Q: What does rev-vdW-DF2 give for an adlayer of NH2 on Al-terminated Al3Ti(110) (1.4 nm² cell) (remark: not checked against measurements; the surface itself rearranges; at best metastable in rev-vdW-DF2; may be far too high, as forms that rebuild the surface were set aside)?
A: The mean reaction energy per adsorbate for forming the adlayer from NH$_3$(g) and H$_2$(g), at 14.3 nm⁻² is -0.47 eV.

Task: estimate the optB88-vdW//rev-vdW-DF2 result for an adlayer of NH on the Si termination of CoSi$_2$(111) (1.12 nm² cell) (remark: not checked against measurements; the surface itself rearranges; lies above a mixture of thinner and denser layers in rev-vdW-DF2).
Answer: mean reaction energy per adsorbate for forming the adlayer from NH$_3$(g) and H$_2$(g), at 5.4 nm⁻² -0.04 eV, mean reaction energy per adsorbate for forming the adlayer from NH$_3$(g) and H$_2$(g), at 8.1 nm⁻² -0.07 eV and mean reaction energy per adsorbate for forming the adlayer from NH$_3$(g) and H$_2$(g), at 14.3 nm⁻² 0.08 eV

Task: estimate the r2SCAN+rVV10//rev-vdW-DF2 result for an adlayer of CH3C on Al/Ir-terminated IrAl(110) (1.02 nm² cell) (remark: not checked against measurements).
Answer: mean reaction energy per adsorbate for forming the adlayer from CH$_4$(g) and H$_2$(g), at 9.8 nm⁻² 2.69 eV

Task: estimate the RPBE//rev-vdW-DF2 result for an adlayer of CuCp on Al-terminated θ-CuAl2(001) (1.83 nm² cell) (remark: not checked against measurements).
Answer: mean reaction energy per adsorbate for forming the adlayer from Cu(s), CH$_4$(g) and H$_2$(g), at 0.5 nm⁻² 6.24 eV, mean reaction energy per adsorbate for forming the adlayer from Cu(s), CH$_4$(g) and H$_2$(g), at 1.6 nm⁻² 6.58 eV, mean reaction energy per adsorbate for forming the adlayer from Cu(s), CH$_4$(g) and H$_2$(g), at 2.7 nm⁻² 6.33 eV and mean reaction energy per adsorbate for forming the adlayer from Cu(s), CH$_4$(g) and H$_2$(g), at 3.3 nm⁻² 6.75 eV